Task: estimate the r2SCAN+rVV10 result for a free-standing (011) film of 8 cation layers cut from monoclinic (P21/c) Hf0.5Zr0.5O2 (Hf and Zr in alternate planes, at -1.5% biaxial strain, bare) (remark: not checked against measurements).
Answer: mean bond length in cation layer 1 (counted from the face with the higher vacuum level) 2.069 Å, mean bond length in cation layer 2 (counted from the face with the higher vacuum level) 2.110 Å, mean bond length in cation layer 3 (counted from the face with the higher vacuum level) 2.130 Å, mean bond length in cation layer 4 (counted from the face with the higher vacuum level) 2.128 Å, mean bond length in cation layer 5 (counted from the face with the higher vacuum level) 2.128 Å and mean bond length in cation layer 6 (counted from the face with the higher vacuum level) 2.130 Å

Task: estimate the r2SCAN+rVV10 result for an unsupported 4-cation-layer (101) slab cleaved from ferroelectric o-ZrO₂ (Pca21) (polar c axis, 37 Å² surface cell with 3 H₂O adsorbed per face and 1 H⁺ moved from the P+ face to the P− face) (remark: not checked against measurements).
Answer: mean bond length in cation layer 1 (counted from the polarization's positive face) 2.112 Å, mean bond length in cation layer 2 (counted from the polarization's positive face) 2.178 Å, mean bond length in cation layer 3 (counted from the polarization's positive face) 2.153 Å and mean bond length in cation layer 4 (counted from the polarization's positive face) 2.150 Å

Q: What does r2SCAN+rVV10 give for a free-standing HfO₂ slab (parent phase: monoclinic P21/c, orientation: (001), cation layers: 6) (1 O removed per 26 Å² of each surface, with 2 Cl added in place of each) (remark: not checked against measurements)?
A: The mean bond length in cation layer 1 (counted from the surface, mean of both faces) is 2.145 Å, the mean bond length in cation layer 2 (counted from the surface, mean of both faces) is 2.142 Å and the mean bond length in cation layer 3 (counted from the surface, mean of both faces) is 2.126 Å.